DFT results

Q: What does r²SCAN+rVV10 give for GaKI₄ (#14)?
A: The ΔE(VB1–VB2) is 0.03 eV.

Task: estimate the r²SCAN result for InSrLiO₃ (#11).
Answer: ΔE(VB1–VB2) 0.01 eV

Q: What does r²SCAN+rVV10 give for Ac₂YRb₃S₆ (#12)?
A: The ΔE(VB1–VB2) is 0.00 eV.

Task: estimate the r²SCAN+rVV10 result for C16H10AuN6NaS6 (P21/c).
Answer: ΔE(VB1–VB2) 0.00 eV

Q: What does r²SCAN give for TiMgPm₂O₆ (#14)?
A: The ΔE(VB1–VB2) is 0.00 eV.

Q: What does r²SCAN give for TlK₂BO₃ (#59)?
A: The ΔE(VB1–VB2) is 0.00 eV.

Task: estimate the r²SCAN+rVV10 result for C6H5IO (P21/c).
Answer: ΔE(VB1–VB2) 0.00 eV

Q: What does r²SCAN+rVV10 give for C44H26 (P-1)?
A: The ΔE(VB1–VB2) is 0.34 eV.

Q: What does r²SCAN give for CdK₂Si (#63)?
A: The ΔE(VB1–VB2) is 0.73 eV.

Task: estimate the r²SCAN+rVV10 result for Al₂InCsCl₈ (#148).
Answer: ΔE(VB1–VB2) 1.16 eV

Task: estimate the r²SCAN result for alpha-RuP₄.
Answer: ΔE(VB1–VB2) 0.00 eV

Q: What does r²SCAN give for Bi₃KO₄Br₂ (#38)?
A: The ΔE(VB1–VB2) is 0.19 eV.

Task: estimate the r²SCAN result for ScCu₃Se₃ (#148).
Answer: ΔE(VB1–VB2) 0.00 eV

Q: What does r²SCAN+rVV10 give for C10H10Cl2N2O4 (P21/c)?
A: The ΔE(VB1–VB2) is 0.00 eV.

Task: estimate the r²SCAN result for GaIn₅S₆ (#11).
Answer: ΔE(VB1–VB2) 0.25 eV

Task: estimate the r²SCAN+rVV10 result for TmHo₂Tl₃Se₆ (#12).
Answer: ΔE(VB1–VB2) 1.00 eV

Q: What does r²SCAN give for CeRaO₃ (#74)?
A: The ΔE(VB1–VB2) is 0.00 eV.

Q: What does r²SCAN give for RuK₄H₆ (#167)?
A: The ΔE(VB1–VB2) is 0.00 eV.

Task: estimate the r²SCAN result for PdRaF₆ (#166).
Answer: ΔE(VB1–VB2) 0.04 eV

Q: What does r²SCAN+rVV10 give for HgRb₂Cs₂P₂ (#166)?
A: The ΔE(VB1–VB2) is 0.17 eV.

Q: What does r²SCAN+rVV10 give for Cs2Li2CeSe4 (C2/m)?
A: The ΔE(VB1–VB2) is 0.27 eV.

Q: What does r²SCAN+rVV10 give for Bi₄Al₂Sr₃ (#15)?
A: The ΔE(VB1–VB2) is 0.53 eV.

Q: What does r²SCAN+rVV10 give for LaPb₂TlS₄ (#10)?
A: The ΔE(VB1–VB2) is 1.74 eV.

Task: estimate the r²SCAN result for NaHoP2O7 (P21/c).
Answer: ΔE(VB1–VB2) 0.00 eV

Q: What does r²SCAN give for PtHgMgO₄ (#74)?
A: The ΔE(VB1–VB2) is 0.00 eV.

Task: estimate the r²SCAN+rVV10 result for Au₂Tl₂P₂Se₆ (#12).
Answer: ΔE(VB1–VB2) 0.22 eV

Q: What does r²SCAN+rVV10 give for LuNaTe₂ (#166)?
A: The ΔE(VB1–VB2) is 0.00 eV.

Task: estimate the r²SCAN+rVV10 result for PSeBr (P21/c).
Answer: ΔE(VB1–VB2) 0.22 eV

Q: What does r²SCAN+rVV10 give for C₁₅H₁₁CrNO₃ (#2)?
A: The ΔE(VB1–VB2) is 0.00 eV.

Q: What does r²SCAN give for Ga₂CaS₄ (#14)?
A: The ΔE(VB1–VB2) is 0.00 eV.

Q: What does r²SCAN give for SmLi₃As₂ (#164)?
A: The ΔE(VB1–VB2) is 0.15 eV.

Q: What does r²SCAN give for ZnAl2Se4 (Fd-3m)?
A: The ΔE(VB1–VB2) is 0.00 eV.